Computed values

- CuPt2Sc [I4/mmm, No. 139]: hybrid DFT (HSE06) density of states within about 0.2 eV of the Fermi energy 0.267 states/eV per atom, average electron speed at the Fermi level 7.831 10⁵ m/s
- AlB2-type zirconium diboride: DFT (LDA) density of states within about 0.2 eV of the Fermi energy 0.101 states/eV per atom
- SSe2TeZr2 [P3m1, No. 156]: r2SCAN+rVV10 density of states within about 0.2 eV of the Fermi energy 0.192 states/eV per atom
- CuTi3 [Fm-3m, No. 225]: LAK (remark: doubtful: the cells may be in different spin or electronic states, so their differences needn't come from the stated change) density of states within about 0.2 eV of the Fermi energy 0.399 states/eV per atom, average electron speed at the Fermi level 2.135 10⁵ m/s
- Al5Nb3 [Pmmm, No. 47]: hybrid DFT (HSE06) density of states within about 0.2 eV of the Fermi energy 0.410 states/eV per atom
- TaWSe3S [Pm], +0.75% biaxial strain in the (001) plane: DFT (LDA) density of states within about 0.2 eV of the Fermi energy 0.499 states/eV per atom
- MoNb2Ru [C2/m, No. 12]: r2SCAN+SOC density of states within about 0.2 eV of the Fermi energy 0.697 states/eV per atom, average electron speed at the Fermi level 5.503 10⁵ m/s
- AgPdZn2 [Fm-3m, No. 225]: AM05 density of states within about 0.2 eV of the Fermi energy 0.296 states/eV per atom, average electron speed at the Fermi level 11.83 10⁵ m/s
- SrAuCuSi2 [I-4m2], -1.6% uniaxial strain along [001]: MS0 density of states within about 0.2 eV of the Fermi energy 0.303 states/eV per atom, E_strain 2.346 meV per atom, uniaxial stress (+ tensile, − compressive) -2.045 GPa
- CHfN3Nb3 [Amm2, No. 38]: r2SCAN+SOC density of states within about 0.2 eV of the Fermi energy 0.284 states/eV per atom
- AuInN2Zr4 [P-6m2, No. 187]: DFT (LDA) density of states within about 0.2 eV of the Fermi energy 0.539 states/eV per atom
- MoWGe4 [Cmmm]: optB86b-vdW density of states within about 0.2 eV of the Fermi energy 0.280 states/eV per atom
- InMg3N [Pm-3m, No. 221]: hybrid DFT (HSE06) density of states within about 0.2 eV of the Fermi energy 0.224 states/eV per atom
- InNbTi [I4mm, No. 107]: HSE03 density of states within about 0.2 eV of the Fermi energy 0.954 states/eV per atom, average electron speed at the Fermi level 2.886 10⁵ m/s
- W2Co3Al [Cmmm], -3.6% biaxial strain in the (001) plane: DFT (r2SCAN) density of states within about 0.2 eV of the Fermi energy 0.894 states/eV per atom, E_strain 47.23 meV per atom, direction-averaged in-plane stress σ_ip (positive for tension) -15.11 GPa
- AgZn5 [P4/mmm, No. 123]: optPBE-vdW density of states within about 0.2 eV of the Fermi energy 0.324 states/eV per atom